Calculated properties

When Hf4GaP in I422, tetragonal is calculated with DFT-PBEsol, the electronic DOS in a window of about ±0.2 eV centered on the Fermi energy is 0.409 states/eV per atom, the G_H is 99.97 GPa, the Young's modulus E in the Hill approximation is 243.9 GPa, the elastic stiffness c11 is 261.3 GPa, the elastic stiffness c12 is 89.00 GPa and the elastic stiffness c13 is 82.99 GPa. When SrCaCdAsSb in Cmc21 (-1% uniaxial strain along [100]) is calculated with M11, the calculated smallest direct gap is 5.449 eV. In experiments on unstrained Ti2AlN (211 MAX phase, P63/mmc), a = 2.989, c = 13.614 Å and the density is 4.25 g/cm³. We ran DFT (r2SCAN) on Ti2AlN in P63/mmc (-1% biaxial strain in the (0001) plane) and found that its a is 2.948 angstrom, its c lattice constant is 13.69 angstrom, its theoretical density is 4.407 g/cc, its average nearest-neighbor distance ⟨d_NN⟩ is 2.256 angstrom, its distance from aluminum to the closest atom in its first coordination shell is 2.819 angstrom and its d_max from Al to its first coordination shell is 2.948 angstrom. We ran rVV10 on GaInS3 in Cmc21 and found that its largest normal-mode wavenumber at the simulation cell's Brillouin-zone center is 359.9 cm-1. When GeC3 in Imm2 is calculated with DFT (LDA) (remark: doubtful: it includes the strain energy of another functional's geometry), the enthalpy of mixing ΔH_mix with respect to pure P63/mmc germanium and P63/mmc carbon is 649.7 meV per atom. When NaMgBN2 in I-4m2, tetragonal is calculated with DFT-PBEsol, the electron effective mass is 0.46 m_e. When WCo5 in P-62m is calculated with hybrid DFT (HSE06), the magnetic moment is 1.47 μ_B/atom. We ran r2SCAN+SOC on Ba2F5 in Ibam and found that its average volume per atom is 16.8 Å³ per atom.